r2SCAN run on Ga3Ru4W [R-3m, rhombohedral] finished: interband ε2 (0.5 eV) = 15, interband ε2 (0.75 eV) = 7.2, interband ε2 (1 eV) = 15, interband ε2 (1.25 eV) = 22, interband ε2 (1.5 eV) = 21, interband ε2 (2 eV) = 23
r2SCAN run on PdMo2Ta3 [P4/mmm, tetragonal] finished: interband ε2 (0.5 eV) = 79, interband ε2 (0.75 eV) = 40, interband ε2 (1 eV) = 36, interband ε2 (1.25 eV) = 36, interband ε2 (1.5 eV) = 36, interband ε2 (2 eV) = 37
r2SCAN run on ZrVCo4 [F-43m] finished: interband ε2 (0.5 eV) = 89, interband ε2 (0.75 eV) = 75, interband ε2 (1 eV) = 60, interband ε2 (1.25 eV) = 52, interband ε2 (1.5 eV) = 33, interband ε2 (2 eV) = 24
r2SCAN run on ZnAu5Pd6 [Cmmm, orthorhombic] finished: interband ε2 (3 eV) = 9.6, interband ε2 (5 eV) = 4.6